TaN (P-6m2), neutral B interstitial, under -2.4% of biaxial strain in the (0001) plane, 36-atom cell / DFT (PBE) / density of states within about 0.4 eV of the Fermi energy: 0.202 states/eV per atom
Si5C2Ge3 (Cm), antimony substituting for silicon (SbSi) (site 3 of 5), 1 out of 15 / r2SCAN meta-GGA (remark: doubtful: it includes the strain energy of another functional's geometry) / substitution energy: 1.49 eV
GeSi5N8 (I-4), neutral vacant silicon site (VSi) (site 2 of 2), 28-atom simulation cell, with respect to the elemental phases / RPBE (remark: doubtful: it includes the strain energy of another functional's geometry) / formation enthalpy: 9.11 eV
Zr2SSe3 (Cm), neutral Se-on-S antisite, 36-atom cell, from the pure elements / r2SCAN+rVV10 (remark: doubtful: it includes the strain energy of another functional's geometry) / formation enthalpy: 0.44 eV